DFT results

At the rev-vdW-DF2 level, an isolated Mo atom on pristine Pnma-NiSi(010) (b < a, c) (remark: the same calculation in r2SCAN+rVV10 missed its lab check on metal adatoms; the thin slab distorts; the surface is metastable, as it has a lower form) shows an adatom binding energy relative to the free atom (negative = bound) of -5.949 eV.

According to rev-vdW-DF2, Ge/graphene (single adatom) (remark: not checked against measurements) has an adatom binding energy relative to the free atom (negative = bound) of -0.564 eV.

According to RPBE, a single tungsten adatom on Ru(0001) whose surface layer is a quarter Ni (remark: the same calculation in r2SCAN+rVV10 missed its lab check on metal adatoms; the added element's arrangement is assumed) has an adatom binding energy relative to the free atom (negative = bound) of -6.356 eV.

According to RPBE, a single Cu adatom on Cu(111) with Ga in a quarter of its top layer (remark: the same calculation in r2SCAN+rVV10 missed its lab check on metal adatoms; the added element's arrangement is assumed) has an adatom binding energy relative to the free atom (negative = bound) of -2.229 eV.

According to r²SCAN+rVV10, a single copper adatom on Mo(110) whose surface layer is a quarter Ga (remark: this method missed its lab check on metal adatoms; the added element's arrangement is assumed) has an adatom binding energy relative to the free atom (negative = bound) of -3.554 eV.

At the RPBE level, a single Co adatom on the Co_0.75Cu_0.25 surface alloy on Co(0001) (alloyed in the top layer only) (remark: the same calculation in r2SCAN+rVV10 missed its lab check on metal adatoms; the added element's arrangement is assumed) shows an adatom binding energy relative to the free atom (negative = bound) of -3.394 eV.

At the rev-vdW-DF2 level, an adsorbed Ir monomer on fully Cl-capped Si(111) (one Cl per topmost Si) (remark: the same calculation in r2SCAN+rVV10 missed its lab check on metal adatoms; it lies within the top layers, so is no ordinary adatom) shows an adatom binding energy relative to the free atom (negative = bound) of -5.787 eV.

According to RPBE, a single Cl adatom on Al(111) (remark: not checked against measurements) has an adatom binding energy relative to the free atom (negative = bound) of -3.319 eV.

According to PBEsol, a single W adatom on W(110) with Mg in a quarter of its top layer (remark: the same calculation in r2SCAN+rVV10 missed its lab check on metal adatoms; the added element's arrangement is assumed) has an adatom binding energy relative to the free atom (negative = bound) of -7.873 eV.

According to PBEsol, a single W adatom on monolayer MoTe2 (remark: the same calculation in r2SCAN+rVV10 missed its lab check on metal adatoms; the adatom is metastable, as it's lower once it enters or rearranges the surface) has an adatom binding energy relative to the free atom (negative = bound) of -1.963 eV.

According to RPBE, a single ruthenium adatom on Ta(110) whose surface layer is a quarter Si (remark: the same calculation in r2SCAN+rVV10 missed its lab check on metal adatoms; the added element's arrangement is assumed) has an adatom binding energy relative to the free atom (negative = bound) of -6.487 eV.

At the r²SCAN+rVV10 level, a single Pt adatom on a pseudomorphic Pt monolayer on Ir(111) (remark: this method missed its lab check on metal adatoms; the added element's arrangement is assumed) shows an adatom binding energy relative to the free atom (negative = bound) of -4.501 eV.

At the r²SCAN+rVV10 level, an adsorbed Ni monomer on clean θ-TaN(0001) (Ta-terminated) (remark: this method missed its lab check on metal adatoms; the program warned about an electronic state; the slab's magnetism may be an artefact) shows an adatom binding energy relative to the free atom (negative = bound) of -4.964 eV.

According to PBEsol, an individual Al atom on the (0001) surface of Ti (remark: the same calculation in r2SCAN+rVV10 missed its lab check on metal adatoms; the program warned about an electronic state) has an adatom binding energy relative to the free atom (negative = bound) of -3.920 eV.

At the RPBE level, a single Cu adatom on bare β-Mo2N(001) (remark: the same calculation in r2SCAN+rVV10 missed its lab check on metal adatoms) shows an adatom binding energy relative to the free atom (negative = bound) of -2.631 eV.

According to r²SCAN+rVV10, a single Ir adatom on 4H-SiC(0001), with one H on each top Si atom (remark: this method missed its lab check on metal adatoms; the adatom is metastable, as it's lower once it enters or rearranges the surface; it has partly or wholly broken a bond of the surface) has an adatom binding energy relative to the free atom (negative = bound) of -4.221 eV.